DFT results

| compound | space group | case | experiment | functional | remark | result |
|---|---|---|---|---|---|---|
| ordered InAs$_{0.75}$Sb$_{0.25}$ | P3m1 | - | - | GFN1-xTB (tight binding) | - | atomic volume 30 Å³/atom |
| cubic TaC | - | - | formation enthalpy -143.6 kJ/mol (298 K) | r2SCAN meta-GGA | doubtful: it includes the strain energy of another functional's geometry | enthalpy of formation -0.7 eV per atom |
| LuInGa$_{2}$O$_{6}$ | R3 | - | - | PBEsol+D3 | - | effective mass of electrons 0.25 m_e |
| TaNb$_{2}$Ru$_{9}$ | P$\bar{3}$m1 | (10$\bar{1}$0)-plane biaxial strain: -2.4% | - | DFT (PBEsol) | - | atomic volume 14 Å³/atom |